According to r2SCAN+rVV10 with HSE06 band edges, Pd2Si (10-10) on SrS (100) (remark: this method failed a lab check: a barrier's change between two metals on one substrate) has an electron barrier height of 1.09 eV and a hole barrier height of 2.33 eV.

At the r2SCAN+rVV10 level, Pt (110) grown on Sb2S3 (100) shows a smallest cross-interface atomic separation of 2.25 Å and an interface dipole of 0.382 eV.